Task: estimate the result of a mean-field microkinetic model on optB88-vdW//rev-vdW-DF2 (worse than guessing on published processes) for thermal atomic layer deposition of Co on Co(0001) from Co(CH2CHCH2)(CO)3 and O3, with Co(CH2CHCH2)(CO)3 dosed first (doses: 10 Pa for 2 s then 100 Pa for 10 s, with 5 s purges) (remark: this model missed its lab check; the growth of metal is probably false, as such processes give oxides; the model has no sink for the precursor's carbon, so any that stays limits growth; saturation is unsure, as dense layers rebuild the surface; self-limited growth).
Answer: net growth per cycle (GPC) of Co at 200 °C 6.9 atoms/nm², net growth per cycle (GPC) of Co at 300 °C 6.0 atoms/nm² and net growth per cycle (GPC) of Co at 400 °C 7.0 atoms/nm²

Q: What does a mean-field microkinetic model on optB88-vdW//rev-vdW-DF2 (worse than guessing on published processes) give for thermal AB-cycle ALD of CoSi2 (A = Co2(CO)8, B = SiH3N(CH3)2) on Co/Si-terminated CoSi2(110) (doses: 10 Pa for 2 s then 100 Pa for 10 s, with 5 s purges) (remark: this model missed its lab check; growth from the precursor alone may be false; the model has no sink for the precursor's carbon, so any that stays limits growth; saturation is unsure, as dense layers rebuild the surface; unlimited, CVD-like growth from an endless supply of gas, off the film's composition, with solid C favoured; not yet steady)?
A: The net growth per cycle (GPC) of Co at 200 °C is 0.63 atoms/nm² and the net growth per cycle (GPC) of Si at 200 °C is 0.63 atoms/nm².